{"compound": "unsupported 8-cation-layer ZrO2 (110) slab cleaved from the monoclinic P21/c phase", "system": "surface loading of 5 H2O for every 39 Å² of each face", "method": "r2SCAN on r2SCAN+rVV10 geometries", "remark": "the same calculation in r2SCAN+rVV10 missed its lab check", "surface energy (mean of both faces, relative to the crystal and free H2O at 0 K) [J/m²]": -0.8, "adsorption energy per H2O relative to the bare film (negative if favorable) [eV]": -1.122}
{"compound": "slab model of the orthorhombic Pca21 Hf0.5Zr0.5O2 (010) surface (free-standing, 6 cation layers)", "system": "spontaneous polarization along c, Hf and Zr on alternating atomic planes, 2:1 F-for-O exchange, 2 O replaced per 27 Å² of each surface", "method": "one-shot HSE06 on r2SCAN+rVV10 orbitals and geometries", "remark": "not checked against measurements; it may have no barrier to the lower form; only metastable", "surface energy (mean of both faces, relative to the crystal and free HF and H2O at 0 K) [J/m²]": -1.1, "formation energy relative to bulk monoclinic P21/c and gas-phase HF and H2O at 0 K [meV per cation]": -227.7, "E_sub per substitution of 2 F for one O on the pristine slab, using HF and producing H2O (negative when energetically favoured) [eV]": -2.401, "ionisation potential shift relative to the clean slab (measured from the bulk valence band maximum, averaged over the two faces) [eV]": 0.04}